{"formula": "BeCu2Cl4", "sg": "I-42m", "case": "at 16 GPa", "xc": "HSE12s", "computed band gap [eV]": 5.00}
{"formula": "Sn5Si2C", "sg": "P3m1", "case": "at 8 GPa", "xc": "r²SCAN", "remark": "without LO-TO splitting", "highest optical phonon frequency at Γ [cm^-1]": 739}
{"formula": "ScTi", "sg": "P-6m2", "case": "1 + 1 superlattice", "xc": "SevenNet-l3i5 (machine-learned potential)", "V/N [Å³ per atom]": 20.5}
{"formula": "Ac3LuO6", "sg": "Cm", "xc": "optB88-vdW", "remark": "doubtful: it includes the strain energy of another functional's geometry", "mixing enthalpy with respect to P-3m1 Ac2O3 and P-3m1 Lu2O3 [meV/atom]": 49.45}
{"formula": "TiIr", "sg": "Cmmm", "case": "+1.5% biaxial strain in the (001) plane", "xc": "MACE-MPA-0 (machine-learned potential)", "remark": "without LO-TO splitting", "highest optical phonon frequency at Γ [cm^-1]": 263}
{"formula": "MgCN2", "sg": "R-3m", "xc": "evGW@r2SCAN", "computed minimum direct band gap [eV]": 7.432}
{"formula": "CaGa3Al", "sg": "I4mm", "xc": "SevenNet-0 (machine-learned potential)", "V/N [Å³ per atom]": 21.0}
{"formula": "Ta5MoN6", "sg": "P-6", "xc": "GGA-PBEsol", "bulk modulus [GPa]": 325}
{"formula": "ScNbMoGa", "sg": "P4mm", "case": "-0.5% biaxial strain in the (110) plane", "xc": "r²SCAN", "V/N [Å³ per atom]": 17.5}
{"formula": "Ra2YAsO6", "sg": "Fm-3m", "xc": "PET-MAD-S 1.6 (machine-learned potential)", "V/N [Å³ per atom]": 14.4}
{"formula": "CuMnSb", "sg": "P4/nmm", "xc": "MACE-MPA-0 (machine-learned potential)", "formation energy from the elements [eV atom⁻¹]": 0.23}
{"formula": "ZrPt2SSe5", "sg": "P3m1", "case": "+2.25% uniaxial strain along [0001]", "xc": "optB88-vdW", "electronic density of states near the Fermi level (within about 0.2 eV) [states/eV per atom]": 0.105, "strain energy [meV/atom]": 0.895, "σ (uniaxial, tension positive) [GPa]": 0.558}